Simulation summary

When the band of the umbrella of CH3 bonded to N (mixed with the antisymmetric deformation of CH3 bonded to N; 9 modes per cell) at the reacting site after the step Hf(NMe2)4 → Hf(NMe2)3* + NMe2* on bare aluminum (111) substrate (1.1 nm² per periodic cell) is calculated with r2SCAN+rVV10 (remark: not checked against measurements; the product may have lower forms), the absolute IR intensity A per cell (E-field perpendicular to the surface) is 3.7 km/mol.
When Mo on Zn's site in wurtzite ZnO in P63mc (charge +3, 1 unpaired electron, no free-carrier scattering, 1e20 defects/cm³) is calculated with r2SCAN + T-matrix and Boltzmann transport (remark: this method missed its lab check on dopants that give free carriers; the defect's scattering is probably a little low; leaves out scattering by the defect's spin or reorientation; the longest shear waves are probably too slow), the average defect scattering rate of 0.5 THz phonons from the force-constant difference alone is 0.17 ns⁻¹ and the average defect scattering rate of 1 THz phonons from the force-constant difference alone is 3.9 ns⁻¹.
When a Ga atom (bonded to 4 O; 3.58 Å from the defect) at interstitial H (charge -1; as a hydroxyl; nearest metals Ga at 2.5 Å, Zn at 2.6 Å, Zn at 2.7 Å, Zn at 2.8 Å and Ga at 2.8 Å) in amorphous oxide of Ga and Zn in the atomic ratio 1:2 is calculated with HSE06 on r2SCAN geometries (remark: such values missed their lab check; a learned potential made the glass; metals trap two of the electrons, and in HSE06 such forms are almost never as stable as charge +1), the nuclear quadrupole coupling constant C_Q of ⁷¹Ga is 13.5 MHz.
We ran r2SCAN on the F_{i}-Na_{Ca} complex in cubic calcium difluoride (charge 0, atom: Na with 8 F at 2.18 to 2.81 Å, part of the defect) and found that its ground-state Bader charge of Na is 0.90 e.
When an O atom (in C3H9OSi; bonded to Si, and to Zr of the surface) of reacted SiMe3(OH) (split into C3H9OSi (on Zr) and H (on O)) on bare monoclinic ZrO2(-111) (coverage 0.75 per nm²) is calculated with r2SCAN ΔSCF on r2SCAN+rVV10 geometries (remark: its lab check passed, but had no case like this; other products may be lower), the O 1s BE (vs. E_vac of the adsorbate-free surface, one-point calibration to experiment) is 535.15 eV, the ΔEB(O 1s) relative to the substrate line is 0.00 eV, the O 1s CLS in the initial-state approximation, relative to the substrate peak is -0.72 eV and the final-state relaxation term in BE(O 1s) − BE(substrate O 1s) is 0.72 eV.
When P on Te's site next to P on Te's site in zinc-blende CdTe in F-43m (charge +1, C2v symmetry, local vibrational mode: the 2nd highest of 5, shared by the defect's P and P) is calculated with HSE06 at r2SCAN's lattice, the ω_harm (64-site cell, 1 k-point) is 310 cm⁻¹.
We ran rev-vdW-DF2 on a bilayer of GaSe-type Ga2SeTe (Se-Ga-Ga-Te from the bottom) midway between AbbA BccB and AbbA CaaC stacking (registry given bottom first, anions in caps) (remark: not checked against measurements; sensitive to the choice of valence shells) and found that its total energy minus that of the AbbA BccB stacking sequence is 20.59 meV per unit cell and its interlayer gap Δz between the interfacial atomic planes is 3.439 Å.
When the reaction Ge-H* + Si2Cl6 → Ge-Si(SiCl3)Cl2* + HCl (ligand exchange on a hydrogen-ended surface; SiCl3 = trichlorosilyl) on H-ended Ge(111), one H bonded to each top-layer Ge atom (in-plane supercell area 1.25 nm²) is calculated with rev-vdW-DF2//r2SCAN+rVV10 (remark: not checked against measurements), the reactant adsorption energy (negative if bound) is -0.32 eV, the energy change on going from the separated reactants to the separated products is 0.30 eV, the reaction energy excluding product desorption (separated reactants to adsorbed products) is 0.11 eV and the E_des of the gaseous product is 0.19 eV.
When Al_6 on F-terminated TiN(111), F filling every site of the next N layer (non-reacted adsorption configuration) is calculated with PBEsol (remark: the same calculation in r2SCAN+rVV10 missed its lab check; rests on an intact structure that is metastable against reacting with the surface; an idealized termination), the flat-lying to heaped or upright conversion energy is -0.92 eV.
When interstitial oxygen near the interfaces of a ZrO2/SiO2 bilayer dielectric on Si(001) (2.4 Å into the amorphous SiO2 from interface 3, the second interface of SiO2 with ZrO2, bonded to 2 Si at charge 0, bonded to 2 Si at charge -2) is calculated with HSE06 (remark: one site in one model; shallow levels aren't counted), the defect charge stable across the Si bandgap is -2 e.
We ran r2SCAN on a Ga atom (bonded to 4 O at 1.82 to 1.94 Å) in amorphous In-Ga oxide (In:Ga = 1:5) (defect-free, quenched sample 8) (remark: such values missed their lab check; a learned potential made the glass) and found that its nuclear quadrupole coupling constant C_Q of ⁷¹Ga is 15.3 MHz and its EFG tensor asymmetry is 0.51.
We ran PBE0-D4//rev-vdW-DF2 on solid Pd(C12H28NP2Te2)2 (C12H28NP2Te2 has SMILES CC(C)P(=[Te])(N=P([Te-])(C(C)C)C(C)C)C(C)C) (P-1 molecular crystal with 1 formula unit in the primitive unit cell) (remark: the same calculation in rev-vdW-DF2 missed its lab check on differences between like compounds) and found that its heat of sublimation at 298 K is 202.1 kJ/mol.
When an unsaturated bond on a Ga atom bonded to three N atoms, close to the interface of SiO2 on the polar faces of Al0.25Ga0.75N (0.6 Å into the Al0.25Ga0.75N from interface 1, the metal face, (0001), of Al0.25Ga0.75N against SiO2, total charge 0, reaction: among the atoms of Ga• + H2O, a step that breaks Ga-O and O-H and forms Al-O, Ga-H, Ga-O and Ga-O) is calculated with r2SCAN+rVV10 (remark: one path at one site in one model; a more direct path may be much lower; may include a change elsewhere in the stack; not checked against measurements), the energy of the transition state with respect to the neutral dangling bond plus free H2O is -0.14 eV.
When one impact of a neutral 25 eV H atom on monolayer WSe2 (incidence angle 0°, b = 0.51 Å from the topmost Se and b = 1.48 Å from W 1.7 Å below the top, T_slab = 0 K, depth below the uppermost host atom, negative above) is calculated with r2SCAN molecular dynamics (remark: the pseudopotentials make the closest collision's repulsion too low; one trajectory, not a mean), the projectile kinetic energy at 6.2 fs is 23.81 eV, the projectile kinetic energy at 7.4 fs is 5.48 eV, the projectile kinetic energy at 7.7 fs is 0.91 eV, the projectile kinetic energy at 8.9 fs is 22.29 eV, the projectile kinetic energy at 10.8 fs is 23.34 eV and the projectile kinetic energy at 13.6 fs is 23.37 eV.
When one triplet O2 molecule in a-GeS2 is calculated with rev-vdW-DF2 on r2SCAN+rVV10 geometries (remark: not checked against measurements; a learned potential made the glass; the search can miss sites where the gas takes an electron or reacts; in some cells one of the path's saddles is unconfirmed, so the barrier may be too low, or the top is approximate, as no saddle converged), the median permeation activation energy EP (5 cells, maximum along the most favorable pathway through the glass, measured from the free gas) is 0.36 eV and the median migration energy Em of 5 model cells (deepest site to the peak of the lowest-barrier path across the glass) is 0.50 eV.
We ran r2SCAN ΔSCF on an In atom (neighbours O at 2.06, 2.17, 2.17, 2.22 and 2.23 Å; H at 1.92 Å; nearest metal In at 2.97 Å; 1.92 Å from the defect) at interstitial H (charge -1; as H on metal; nearest metals In at 1.9 Å, In at 2.0 Å, In at 2.2 Å, In at 3.0 Å and Zn at 3.3 Å) in amorphous oxide of In and Zn in the atomic ratio 2:1 (remark: not checked against measurements; a learned potential made the glass; usually not the lowest form at this charge; includes a lasting rearrangement of the glass; without the cell's charged background, about 0.2 eV higher per unit of positive charge) and found that its In 3d chemical shift in binding energy, referenced to the average of all In sites in the defect-free film is -0.04 eV.
When the Si_{B}-B_{N} complex in h-boron nitride (at the measured lattice, charge 0, spin 1/2, about Cs symmetry, nucleus: B with 2 B at 1.61 Å and 1 Si at 1.76 Å, part of the defect and with the most spin) is calculated with DD-PBE0 on HSE06 geometries, the isotropic hyperfine parameter a for ¹¹B is 241 MHz, the b(¹¹B) (A∥ = a + 2b) is 23.1 MHz, the nuclear quadrupole coupling constant of ¹¹B is 3.37 MHz and the ∫(ρ↑ − ρ↓) dV over the atom's Voronoi cell is 0.486 electrons.
When SnS-type Si2SeTe monolayer, SiSe side up and SiTe side down (coherent reversal path at constant lattice, transition-state structure) is calculated with r2SCAN+rVV10 (remark: not checked against measurements), the smallest Si-Se separation for Si atoms having 5 neighbors is 2.37 Å, the longest Si–Se bond distance at the 5-coordinate Si site is 3.32 Å, the smallest Si-Te separation for Si atoms having 5 neighbors is 2.65 Å and the longest Si–Te bond distance at the 5-coordinate Si site is 3.22 Å.
When the ligand transfer F* + SiFCl3 → Cl* + SiF2Cl2, which hands Cl to a top Zr atom (originally bonded to 6 F) on β-ZrF4(100) (1.54 nm² cell) is calculated with transition-state theory on ωB97M-V//r2SCAN+rVV10 (remark: r2SCAN+rVV10 missed its lab check on barriers), the log10 of the rate per vacant site in s⁻¹ for barrier crossing from the gas phase, 1 Torr and 150 °C is -3.5, the log10 of the rate per vacant site in s⁻¹ for barrier crossing from the gas phase, 1 Torr and 250 °C is -2.9, the log10 of the rate per vacant site in s⁻¹ for barrier crossing from the gas phase, 1 Torr and 350 °C is -2.4, the log10 k (k in s⁻¹) at 150 °C, starting from the adsorbed state is 0.5, the log10 k (k in s⁻¹) at 250 °C, starting from the adsorbed state is 2.7 and the log10 k (k in s⁻¹) at 350 °C, starting from the adsorbed state is 4.1.
When a C atom (bonded to 3 H and C; one of 2 alike) of intact adsorbed acetylacetone (enol) on bare hexagonal La2O3(0001) (coverage 0.83 per nm²) is calculated with r2SCAN on r2SCAN+rVV10 geometries (remark: at best metastable, as a reacted form is lower; a little less sure, as it converged slowly), the C Bader charge (core-hole state, incl. hole charge) is -1.10 e and the number of electrons gained by the adsorbate on core-hole formation from Bader analysis, which overestimates the charge transfer is 0.18.
We ran ωB97M-V/C-PCM//B3LYP-D4 on the aqueous cleavage of the Si-Ge bond of SiH(GeH3)2-GeH3 (a cluster model of SiGe) by water (helped by NH3) (3 further explicit waters, etchant at 1 mol/L, direct path with no adduct) (remark: this method missed its lab check; the change with temperature is unreliable; ωB97M-V's barriers for Ge and SiGe are far above those from measured etch rates) and found that its common logarithm of the transition-state theory (TST) rate per bond per second in 1 molar etchant at 80 °C is -1.3.
When an ordered monolayer of the carboxylic acid C13H23F3O2 (R-COOH → RCOO* + ½ H2, R = 12,12,12-trifluorododecyl) on pristine (110) face of NiAl (surface density 2.89 molecules per nm², 1 in each cell) is calculated with rev-vdW-DF2, the count of tail torsion angles in the gauche state is 0 per cell, the average number of molecule–surface bonds is 2 per molecule and the average length of the bonds between the molecule's oxygen and surface aluminum is 1.90 Å.
We ran BEEF-vdW on rev-vdW-DF2 geometries on an ordered monolayer of the thiol C12H26S (R-SH → RS* + H*, R = dodecyl, H* on a surface anion) on bare α-Al2O3(1-102) (remark: this kind of calculation missed its lab check) and found that its molecular surface concentration (2.74 or 4.11, whichever has the lower energy per molecule) is 2.74 molecules/nm².
We ran PBEsol on zirconium disilicide in Cmcm (C49 phase (c < a < b setting), (010)[100] shear, remaining stress components relaxed to zero) and found that its true shear stress τ at γ = 18.5% is 15.8 GPa, its true shear stress τ at γ = 19.2% is 15.7 GPa, its true shear stress τ at γ = 20.1% is 15.4 GPa and its true shear stress τ at γ = 21% is 14.8 GPa.